Calculated properties

Cd4SnSe5 (space group I4/mmm, tetragonal), using the Cd4SnS5 cell parameters; GGA-PBEsol; frequency of the lowest Γ-point optical mode (negative values denote imaginary frequencies) 31.38 cm⁻¹
LaCuAlSi2 (space group I4mm, tetragonal); r²SCAN; room-temperature resistivity 19 μΩ-cm
CuAlSnS4 (space group I-4, tetragonal); HISS (remark: without LO-TO splitting); highest optical phonon frequency at Γ 458 cm⁻¹
Zn4S2SeTe (space group Pm, monoclinic), ε_[100] = -1.6%, uniaxial; GGA-PBEsol; volume 22 Å³ per atom
InSe (space group C2/m, monoclinic), under biaxial strain of -0.75% in the (100) plane; r²SCAN+D3(BJ) (remark: doubtful: it relaxed to a cell whose proportions differ from the given one's by over 8%; without LO-TO splitting); highest optical phonon frequency at Γ 222 cm⁻¹ [observed: unstrained InSe (γ (3R), R3m): highest zone-centre phonon 225 cm⁻¹ (single crystal, A1 nonpolar mode, Raman scattering)]
Co2TaSi2 (space group I4/mmm, tetragonal); DFT-LDA; volume 12 Å³ per atom
ZnAlBO4 (space group I-4, tetragonal), under biaxial strain of +0.8% in the (001) plane; DFT-LDA; strain-induced change in total energy 0.726 meV/atom; half-trace of the in-plane stress tensor (compression negative) 1.478 GPa
MgAu2F8 (space group C2/m, monoclinic), under biaxial strain of -4.5% in the (001) plane; r²SCAN+D3(BJ) (remark: doubtful); strain-induced change in total energy 29.34 meV/atom
In4AlGaN6 (space group Pm, monoclinic); HSE; frequency of the lowest Γ-point optical mode (negative values denote imaginary frequencies) 82.58 cm⁻¹
Cs4Ca2Te3S (space group Cm); r²SCAN; CBM effective mass 0.32 m₀
Cd5S3SeTe (space group Imm2, orthorhombic); PET-MAD-S 1.6 (machine-learned potential); volume 28 Å³ per atom
AgCuCdGeS4 (space group I-4, tetragonal); PET-OMAD-S+D3(BJ) (machine-learned potential); volume 20 Å³ per atom
HfZr2Al (space group I4/mmm, tetragonal); r²SCAN; room-temperature resistivity 41 μΩ-cm
ZrPt2Cu (space group I4/mmm); GGA-PBEsol; near-Fermi-level density of states (DOS, window half-width ≈ 0.2 eV) 0.388 states/eV per atom; mean Fermi speed 5.542 10⁵ m/s; isotropic shear modulus μ (Hill approximation) 81.84 GPa; modulus of elasticity (Hill average) 217.9 GPa; second-order elastic constant C11 272.6 GPa; second-order elastic constant C12 187.3 GPa
Sc2ZnAl (space group P4/mmm), +3% biaxial strain in the (110) plane, other dimensions held; GGA-PBEsol; frequency of the lowest Γ-point optical mode (negative values denote imaginary frequencies) 139.6 cm⁻¹
HfNb3O6 (space group R-3, rhombohedral); LAK; theoretical direct band gap 1.506 eV